DFT results

- tetragonal InGaN$_{2}$ (P$\bar{4}$m2), under biaxial strain of -3% in the (001) plane, other dimensions fixed: DFT (PBEsol) strain energy E$_{s}$ 28.56 meV per atom, average in-plane stress (tensile positive) -11.85 GPa
- monoclinic HfTiO$_{4}$ (hafnium titanate) (Cm), under biaxial strain of +1% in the (010) plane: MACE-MPA-0 (machine-learned potential) strain energy E$_{s}$ 2.314 meV per atom, average in-plane stress (tensile positive) 2.670 GPa
- orthorhombic Hf$_{2}$Ni$_{3}$Si$_{4}$ (Cmce), under biaxial strain of +3% in the (001) plane: PET-MAD-S 1.6 (machine-learned potential) strain energy E$_{s}$ 22.24 meV per atom, average in-plane stress (tensile positive) 8.488 GPa
- orthorhombic W$_{3}$MoO$_{12}$ (Pmm2), uniaxial strain ε = +1.5% along [010]: DFT (PBEsol) strain energy E$_{s}$ 2.124 meV per atom, applied uniaxial stress (σ > 0 for tension) 3.272 GPa
- monoclinic barium bismuthate (C2/m), [100]–[010] shear strain: +2.25%: PET-OMat-S (machine-learned potential) strain energy E$_{s}$ 0.965 meV per atom, shearing stress 0.857 GPa
- CdZnSeS (Pmm2), -3% biaxial strain in the (001) plane: LDA+U strain energy E$_{s}$ 9.147 meV per atom, average in-plane stress (tensile positive) -2.209 GPa
- anosovite-type tantalum(V) nitride, under biaxial strain of -2.4% in the (001) plane: CHGNet 0.3.0+D3(BJ) (machine-learned potential) strain energy E$_{s}$ 17.07 meV per atom, average in-plane stress (tensile positive) -8.803 GPa
- Ga$_{2}$TeSe, freestanding sheet, uniaxially strained by +3% along a shortest lattice vector: DFT (r2SCAN) strain energy E$_{s}$ 5.663 meV per atom, 2D uniaxial stress σ (positive in tension) 1.864 N/m
- C15 ZrW$_{2}$, under biaxial strain of +2.25% in the (001) plane: PET-MAD-S 1.6 (machine-learned potential) strain energy E$_{s}$ 16.30 meV per atom, average in-plane stress (tensile positive) 6.261 GPa
- monoclinic YInN$_{2}$ (C2/m), uniaxial strain ε = +2% along [100]: DFT (PBEsol) strain energy E$_{s}$ 4.230 meV per atom, applied uniaxial stress (σ > 0 for tension) 5.071 GPa
- PtTe2, sheet, +4% biaxial strain in its plane: PET-OMAD-S (machine-learned potential) strain energy E$_{s}$ 28.09 meV per atom, mean in-plane 2D stress (positive = tensile) 2.389 N/m
- tetragonal InNaO (P4/mmm), under biaxial strain of +0.5% in the (001) plane: PET-OMat-S (machine-learned potential) strain energy E$_{s}$ 0.250 meV per atom, average in-plane stress (tensile positive) 0.437 GPa
- SnSiO4 (Cmmm), +0.5% uniaxial strain along [100]: PBE+D3 strain energy E$_{s}$ 0.311 meV per atom, applied uniaxial stress (σ > 0 for tension) 1.927 GPa
- CuAu-ordered InGaSb$_{2}$, under biaxial strain of -1% in the (001) plane: DFT (PBE) strain energy E$_{s}$ 1.424 meV per atom, average in-plane stress (tensile positive) -0.660 GPa
- monoclinic Ti$_{4}$Ta$_{3}$VC$_{8}$ (C2/m), uniaxial strain ε = +2.4% along [001]: DFT (PBE) strain energy E$_{s}$ 8.160 meV per atom, applied uniaxial stress (σ > 0 for tension) 10.84 GPa
- monoclinic Ge$_{7}$Si$_{9}$ (Pm), under biaxial strain of -1.2% in the (010) plane: DFT (PBEsol) strain energy E$_{s}$ 3.525 meV per atom, average in-plane stress (tensile positive) -2.247 GPa